DFT results

At the HSE06 level, the (100) surface of HfPd2Si2 [I4/mmm] (3.9 Å film) shows an electronic density of states near the Fermi level (within about 0.2 eV) of 0.244 states/eV per atom.
According to r²SCAN, an Al atom occupying a Cd lattice site (Al$_{Cd}$) (site 1 of 3) in ordered CdS$_{0.75}$Se$_{0.25}$ [Pmn2$_{1}$, No. 31] (1/16 substitution) has a calculated max. energy gap near E$_{F}$ of 1.500 eV and a calculated gap between the highest occupied and lowest unoccupied levels of 0.000 eV.
According to HSE06, PrZnSbO [P4/nmm] has a calculated energy gap of 0.82 eV.
According to PET-OMat-S (machine-learned potential), a P atom occupying a Se lattice site (P$_{Se}$) (site 1 of 2) in Zn$_{3}$Se$_{2}$Te [P3m1, No. 156] (1/8 substitution) has a substitutional energy of 1.29 eV.